Calculations on gaseous BiMe3 (name: trimethylbismuth) with G0W0@ωB97X-D3(BJ)//ωB97X-D3(BJ) (remark: not checked against measurements) yield a binding energy of occupied level 2 counted down from the HOMO, degenerate levels counted once of 10.0 eV, a binding energy of occupied level 3 counted down from the HOMO, degenerate levels counted once of 13.7 eV, a binding energy of occupied level 4 counted down from the HOMO, degenerate levels counted once of 14.2 eV, a binding energy of occupied level 5 counted down from the HOMO, degenerate levels counted once of 17.3 eV, a binding energy of occupied level 6 counted down from the HOMO, degenerate levels counted once of 21.7 eV and a binding energy of occupied level 7 counted down from the HOMO, degenerate levels counted once of 22.8 eV.

Calculations on gaseous Sn(OH)(acac) (name: (acetylacetonato)(hydroxo)tin) with G0W0@ωB97X-D3(BJ)//ωB97X-D3(BJ) (remark: not checked against measurements) yield a binding energy of occupied level 2 counted down from the HOMO, degenerate levels counted once of 9.3 eV, a binding energy of occupied level 3 counted down from the HOMO, degenerate levels counted once of 10.3 eV, a binding energy of occupied level 4 counted down from the HOMO, degenerate levels counted once of 10.7 eV, a binding energy of occupied level 5 counted down from the HOMO, degenerate levels counted once of 11.1 eV, a binding energy of occupied level 6 counted down from the HOMO, degenerate levels counted once of 12.4 eV and a binding energy of occupied level 7 counted down from the HOMO, degenerate levels counted once of 12.9 eV.

Calculations on gaseous GaEtCl2 (name: dichloro(ethyl)gallium) with G0W0@ωB97X-D3(BJ)//ωB97X-D3(BJ) (remark: not checked against measurements) yield a binding energy of occupied level 2 counted down from the HOMO, degenerate levels counted once of 11.5 eV, a binding energy of occupied level 3 counted down from the HOMO, degenerate levels counted once of 11.7 eV, a binding energy of occupied level 4 counted down from the HOMO, degenerate levels counted once of 12.3 eV, a binding energy of occupied level 5 counted down from the HOMO, degenerate levels counted once of 12.8 eV, a binding energy of occupied level 6 counted down from the HOMO, degenerate levels counted once of 13.3 eV and a binding energy of occupied level 7 counted down from the HOMO, degenerate levels counted once of 13.8 eV.

With G0W0@ωB97X-D3(BJ)//ωB97X-D3(BJ), we obtain for gaseous SnH2F2 (name: difluorodihydridotin) (remark: not checked against measurements) a binding energy of occupied level 2 counted down from the HOMO, degenerate levels counted once of 14.0 eV, a binding energy of occupied level 3 counted down from the HOMO, degenerate levels counted once of 14.4 eV, a binding energy of occupied level 4 counted down from the HOMO, degenerate levels counted once of 15.2 eV, a binding energy of occupied level 5 counted down from the HOMO, degenerate levels counted once of 15.2 eV, a binding energy of occupied level 6 counted down from the HOMO, degenerate levels counted once of 15.4 eV and a binding energy of occupied level 7 counted down from the HOMO, degenerate levels counted once of 18.6 eV.

Calculations on gaseous SnOI2 (name: diiodooxotin) with G0W0@ωB97X-D3(BJ)//ωB97X-D3(BJ) (remark: not checked against measurements) yield a binding energy of occupied level 2 counted down from the HOMO, degenerate levels counted once of 10.0 eV, a binding energy of occupied level 3 counted down from the HOMO, degenerate levels counted once of 10.5 eV, a binding energy of occupied level 4 counted down from the HOMO, degenerate levels counted once of 10.7 eV, a binding energy of occupied level 5 counted down from the HOMO, degenerate levels counted once of 10.7 eV, a binding energy of occupied level 6 counted down from the HOMO, degenerate levels counted once of 11.5 eV and a binding energy of occupied level 7 counted down from the HOMO, degenerate levels counted once of 11.8 eV.

With G0W0@ωB97X-D3(BJ)//ωB97X-D3(BJ), we obtain for gaseous ZnFCl (name: chlorofluorozinc) (remark: not checked against measurements) a binding energy of occupied level 2 counted down from the HOMO, degenerate levels counted once of 13.7 eV, a binding energy of occupied level 3 counted down from the HOMO, degenerate levels counted once of 14.1 eV, a binding energy of occupied level 4 counted down from the HOMO, degenerate levels counted once of 14.8 eV, a binding energy of occupied level 5 counted down from the HOMO, degenerate levels counted once of 19.1 eV, a binding energy of occupied level 6 counted down from the HOMO, degenerate levels counted once of 19.2 eV and a binding energy of occupied level 7 counted down from the HOMO, degenerate levels counted once of 25.3 eV.

With G0W0@ωB97X-D3(BJ)//ωB97X-D3(BJ), we obtain for gaseous [AlI3]2 (name: aluminium triiodide dimer) (remark: not checked against measurements) a binding energy of occupied level 2 counted down from the HOMO, degenerate levels counted once of 9.8 eV, a binding energy of occupied level 3 counted down from the HOMO, degenerate levels counted once of 10.0 eV, a binding energy of occupied level 4 counted down from the HOMO, degenerate levels counted once of 10.3 eV, a binding energy of occupied level 5 counted down from the HOMO, degenerate levels counted once of 10.6 eV, a binding energy of occupied level 6 counted down from the HOMO, degenerate levels counted once of 11.0 eV and a binding energy of occupied level 7 counted down from the HOMO, degenerate levels counted once of 11.3 eV.

With G0W0@ωB97X-D3(BJ)//ωB97X-D3(BJ), we obtain for gaseous TeHBr (name: bromohydridotellurium) (remark: not checked against measurements) a binding energy of occupied level 2 counted down from the HOMO, degenerate levels counted once of 10.8 eV, a binding energy of occupied level 3 counted down from the HOMO, degenerate levels counted once of 11.5 eV, a binding energy of occupied level 4 counted down from the HOMO, degenerate levels counted once of 12.2 eV, a binding energy of occupied level 5 counted down from the HOMO, degenerate levels counted once of 13.5 eV, a binding energy of occupied level 6 counted down from the HOMO, degenerate levels counted once of 20.1 eV and a binding energy of occupied level 7 counted down from the HOMO, degenerate levels counted once of 24.5 eV.